compound  symmetry  system  theory  remark  ω_harm [1/cm]
alpha-quartz SiO2  P3221  C on Si's site next to Mg on Si's site, charge -2, C1 symmetry, local vibrational mode: the highest of 4, mainly a stretch of O-C  HSE06 at r2SCAN's lattice  its lab check passed, but had no case like this  1417